{"compound": "CaC2-type barium peroxide(001) slab", "system": "slab thickness = 6.8 Å", "method": "DFT-PBEsol", "EA [eV]": 2.12}
{"compound": "orthorhombic GeSi₃O₈", "space_group": "Cmmm", "system": "substitutional Ag on the Si site (site 2 of 2), sublattice concentration 1/6", "method": "MACE-MPA-0 (machine-learned potential)", "ΔE_sub [eV]": 10.24}
{"compound": "rhombohedral Ti₂CN(11-20) slab", "space_group": "R-3m", "system": "slab thickness = 7.6 Å", "method": "MACE-MPA-0 (machine-learned potential)", "surface energy γ [J m⁻²]": 3.18}
{"compound": "trigonal TaMoN₂", "space_group": "P3m1", "system": "neutral Ta-site vacancy (site 1 of 2), cell size N_atoms = 32", "method": "DFT-PBE", "average displacement of first-nearest-neighbor atoms away from the defect site [Å]": 0.059, "maximum atomic displacement in the host lattice [Å]": 0.187}